First-principles data

We ran r2SCAN+rVV10 on CuAlGeTe₄ (I4̄, No. 82) and found that its me* is 0.43 mₑ. We ran r2SCAN+U on spinel Li₂NiGe₃O₈ and found that its me* is 0.41 mₑ. When LiMg3(PO4)(P2O7) (Pnma) is calculated with r²SCAN, the me* is 0.50 mₑ. When Li2CaThTe4 (P2/m) is calculated with r2SCAN+rVV10, the me* is 0.59 mₑ. When In3Ta3O6(BO3)2 (P-62m) is calculated with r²SCAN, the me* is 0.71 mₑ. When Ra₂PCl (R3̄m, No. 166) is calculated with r2SCAN+rVV10, the me* is 0.49 mₑ. We ran r²SCAN on spinel MnCr₂S₄ and found that its me* is 0.91 mₑ. We ran r2SCAN+U+rVV10 on FeF₄ (P2₁/c, No. 14) and found that its me* is 3.50 mₑ. When SrFeN₂ (P1̄, No. 2) is calculated with r²SCAN, the me* is 3.30 mₑ. When Tl4Ca3F10 (I4/mmm) is calculated with r²SCAN, the me* is 0.72 mₑ. When C18H20O2 (P-1) is calculated with r2SCAN+rVV10, the me* is 7.10 mₑ. When Cu₂In₂SiS₆ (Cc, No. 9) is calculated with r²SCAN, the me* is 0.24 mₑ. We ran r²SCAN on RbMnPuO₆ (P312, No. 149) and found that its me* is 7.50 mₑ. We ran r2SCAN+U+rVV10 on LiWCl₆ (P1, No. 1) and found that its me* is 6.70 mₑ. When DyErAg₂O₄ (P3̄m1, No. 164) is calculated with r²SCAN, the me* is 0.60 mₑ. When C₁₁H₁₅CrN₂O₁₀ (C2/c, No. 15) is calculated with r2SCAN+rVV10, the me* is 5.30 mₑ.